Simulation summary

Task: estimate the PBEsol result for the band of the antisymmetric Si-C stretch of CH3 bonded to Si (mixed with the rock of CH3 bonded to Si; one mode per cell) at the reacting site before the step O-SiMe3* + GaMe3 → O-GaMe2* + SiMe4 (earlier: SiMe3(NMe2) binds at O-H and loses NMe2 as HNMe2) on α-cristobalite SiO₂(101) surface with 4.9 single silanol groups per nm² (1.6 nm² surface cell) (remark: such values missed their lab check in r2SCAN+rVV10; less sure, as it couples to atoms that were held).
Answer: harmonic wavenumber 670 cm-1